First-principles data

According to GFN1-xTB (tight binding), Ag$_{4}$NaBr$_{5}$ (I4/mmm) has a bulk elastic modulus of 48 GPa.